{"formula": "PdZrAs2", "sg": "P4/nmm, no. 129", "case": "(100) surface, slab thickness = 3.9 Å", "xc": "MGGAC", "work function [eV]": 4.47}